1. TiNbMoZn (P4mm), under uniaxial strain of -2% in the [001] direction: WC near-Fermi-level density of states (DOS, window half-width ≈ 0.2 eV) 0.823 states/eV per atom, mean carrier speed at the Fermi energy 2.896 10⁵ m/s